* AlCl3 adsorbed on Al-terminated Al3Ti(110) precovered with 15.0 F per nm², 1.4 nm² cell: optB88-vdW//rev-vdW-DF2 (remark: the same calculation in rev-vdW-DF2 missed its lab check on clean surfaces; the surface itself rearranges; the layer rearranges into a lower form than its reference; an adsorbed state may be short-lived; may include a further rebuilding of the surface) adsorption energy ΔE_ads (exothermic negative) -1.27 eV
* SiH(CH3)3 on Cl-precovered Mo(110) (8.0 Cl/nm²), periodic surface cell of 1.12 square nanometres: optB88-vdW//rev-vdW-DF2 (remark: the same calculation in rev-vdW-DF2 missed its lab check on clean surfaces) adsorption energy ΔE_ads (exothermic negative) -0.49 eV
* AlI adsorbed on Al/Ir-terminated IrAl(110) precovered with 7.8 Cl per nm², 1.02 nm² cell: RPBE//rev-vdW-DF2 (remark: the same calculation in rev-vdW-DF2 missed its lab check on clean surfaces; the layer rearranges into a higher form than its reference, and a lower one may exist) adsorption energy ΔE_ads (exothermic negative) -2.51 eV, shift in adsorption energy vs. the clean surface (positive if weaker) 0.49 eV
* EtSH adsorbed on AlN(0001), with OH on three in four of the top Al atoms and H2O on the rest, adsorbed without dissociation, 1.00/nm²: RPBE-D3//r2SCAN+rVV10 (remark: not checked against measurements; the slab has an unscreened polarization field; the surface is metastable, as it has a lower form) adsorbate binding energy Eb (more negative = stronger binding) -0.43 eV
* SiH4 adsorbed on the Si-terminated Mo3Si(110) surface precovered with 17.7 Si atoms/nm², periodic surface cell of 1.35 square nanometres: r2SCAN+rVV10//rev-vdW-DF2 (remark: the same calculation in rev-vdW-DF2 missed its lab check on clean surfaces; the search may have missed a lower arrangement of the layer) adsorption energy ΔE_ads (exothermic negative) -0.32 eV
* SiMe3Cl adsorbed on α-cristobalite SiO2(101) with 4.9 NH2 per nm², adsorbed without dissociation, 0.61/nm²: rev-vdW-DF2//r2SCAN+rVV10 (remark: not checked against measurements; the surface is metastable, as it has a lower form) adsorbate binding energy Eb (more negative = stronger binding) -0.41 eV
* HCOOH adsorbed on hydroxylated rutile SnO2(110), with 4.7 terminal OH and 4.7 bridging OH per nm², coverage 0.78 per nm², intact: ωB97M-V//r2SCAN+rVV10 (remark: not checked against measurements; depends on the slab's thickness) adsorbate binding energy Eb (more negative = stronger binding) -0.71 eV
* CH3CH(CH3)OH adsorbed on Rh(111) precovered with 6.0 Cl per nm², 1.01 nm² cell: RPBE//rev-vdW-DF2 (remark: the same calculation in rev-vdW-DF2 missed its lab check on clean surfaces) adsorption energy ΔE_ads (exothermic negative) 0.19 eV, shift in adsorption energy vs. the clean surface (positive if weaker) 0.13 eV
* Ni(Me-amd)2 adsorbed on Al/Ni-terminated NiAl(110) precovered with 7.3 CH3 per nm², 1.64 nm² cell, Me-amd: N,N'-dimethylacetamidinate: r2SCAN+rVV10//rev-vdW-DF2 (remark: the same calculation in rev-vdW-DF2 missed its lab check on clean surfaces; the surface itself rearranges; a bond is so stretched that an adsorbate may be little more than its pieces; the layer rearranges into a higher form than its reference, and a lower one may exist) adsorption energy ΔE_ads (exothermic negative) -1.33 eV, shift in adsorption energy vs. the clean surface (positive if weaker) 2.12 eV
* SiF4 adsorbed on the clean In0.5Ga0.5As(110) surface, adsorbed without dissociation, 0.69/nm²: RPBE-D3//r2SCAN+rVV10 (remark: the same calculation in r2SCAN+rVV10 missed its lab check; the alloy is an ordered stand-in) adsorbate binding energy Eb (more negative = stronger binding) -0.25 eV
* Si2Cl6 adsorption complex on an isolated two-dimensional WSe2 single layer, adsorbed without dissociation, 0.66/nm²: RPBE-D3//r2SCAN+rVV10 (remark: not checked against measurements) adsorbate binding energy Eb (more negative = stronger binding) -0.57 eV
* N2H4 adsorbed on Ru(0001) precovered with 1.3 hfac per nm², 1.59 nm² cell, hfac: hexafluoroacetylacetonate: optB88-vdW//rev-vdW-DF2 (remark: the same calculation in rev-vdW-DF2 missed its lab check on clean surfaces) adsorption energy ΔE_ads (exothermic negative) -2.46 eV